[r2SCANh] K2CuV2O8 in P2_1: E_form = -1.9 eV atom⁻¹